Calculated properties

compound  system  theory  remark  thermochemical onset at 0 K [eV]
the gas-phase dissociative ionization e⁻ + SnMe(OMe)2 → SnMe(OMe) + OCH3⁺ (rearranged) + 2 e⁻  -  CCSD(T)//ωB97X-D3(BJ)  not checked against measurements  9.00
gas-phase dissociative electron attachment e⁻ + Ti(OMe)4(SMe2) → Ti(OMe)3(SMe2) + OCH3⁻  -  ωB97M-V//ωB97X-D3(BJ)  not checked against measurements  2.29
gas-phase dissociative ionization e⁻ + SbCl2(NHtBu) → SbCl2⁺ + NHtBu + 2 e⁻  -  r2SCAN-D4//ωB97X-D3(BJ)  not checked against measurements  10.84
gas-phase DEA reaction TiCl3(O2CH) + e⁻ → TiCl2(O2CH) + Cl⁻  -  CCSD(T)//ωB97X-D3(BJ)  not checked against measurements; some of this molecule's thresholds have a large triples correction  -0.17
gas-phase ion-pair formation e⁻ + SeH(NHtBu) → SeH⁻ + NHtBu⁺ (rearranged) + e⁻  -  ωB97M-V//ωB97X-D3(BJ)  not checked against measurements  5.04
gas-phase dissociative ionization e⁻ + Sn(hmds)(OH) → Sn(OH)⁺ + hmds + 2 e⁻  hmds: bis(trimethylsilyl)amido  r2SCAN-D4//ωB97X-D3(BJ)  not checked against measurements  10.12
gas-phase dissociative electron attachment e⁻ + CoCp(N2) → Co(N2) + Cp⁻  -  CCSD(T)//ωB97X-D3(BJ)  not checked against measurements; some of this molecule's thresholds have a large triples correction; a ground state's spin is unsure  2.34
gas-phase dissociative electron attachment e⁻ + V(NtBu)Br3 → V(NtBu)Br2 + Br⁻  -  B2GP-PLYP-D3(BJ)//ωB97X-D3(BJ)  not checked against measurements; the double hybrid and the other functionals disagree; spin-contaminated  1.13
gas-phase dissociative electron attachment e⁻ + NbCl5(PMe3) → NbCl5⁻ + PMe3  -  B2GP-PLYP-D3(BJ)//ωB97X-D3(BJ)  not checked against measurements  -1.58
the gas-phase dissociative ionization e⁻ + NbCl4(SMe) → NbCl4⁺ + SMe + 2 e⁻  -  CCSD(T)//ωB97X-D3(BJ)  not checked against measurements; some of this molecule's thresholds have a large triples correction  9.90
gas-phase dissociative ionization e⁻ + Nb(tBu)Cl4 → Nb(tBu)Cl3⁺ + Cl + 2 e⁻  -  r2SCAN-D4//ωB97X-D3(BJ)  not checked against measurements  9.98
gas-phase dissociative ionization e⁻ + NiCl2(NCMe) → NiCl(NCMe) + Cl⁺ + 2 e⁻  NCMe: acetonitrile  CCSD(T)//ωB97X-D3(BJ)  not checked against measurements  15.78
gas-phase dissociative electron attachment e⁻ + Ti(vinyl)(NMe2)3 → Ti(vinyl)(NMe2)2 + NMe2⁻  -  r2SCAN-D4//ωB97X-D3(BJ)  not checked against measurements  2.95
the gas-phase dissociative electron attachment e⁻ + RuH(iPr-amd)(CO)2 → Ru(iPr-amd)(CO)2 + H⁻  iPr-amd: N,N'-diisopropylacetamidinato  r2SCAN-D4//ωB97X-D3(BJ)  not checked against measurements  2.15
the gas-phase dissociative ionization e⁻ + Y(OH)(OiPr)2 → Y(OH)(OiPr)⁺ + OiPr + 2 e⁻  -  ωB97M-V//ωB97X-D3(BJ)  not checked against measurements  10.28
gas-phase dissociative electron attachment e⁻ + Cu(nacnac)(CNMe) → Cu(CNMe) + nacnac⁻  CNMe: methyl isocyanide, nacnac: N,N'-dimethyl-2,4-pentanediiminato  r2SCAN-D4//ωB97X-D3(BJ)  not checked against measurements  2.74